Simulation summary

When the band of the bend of OH bonded to Si (mixed with the Si-O stretch of OH bonded to Si; one mode per cell) at the reacting site before the step O-HfCl3* + MeOH → O-HfCl2(OMe)* + HCl (earlier: HfCl4 binds at O-H and loses Cl as HCl) on α-cristobalite SiO2(101) slab bearing 4.9 single silanols (≡Si-OH) per square nanometer of surface (cell area 1.6 nm²) is calculated with r2SCAN+rVV10, the band composition (share of the assigned motion) is 57 %.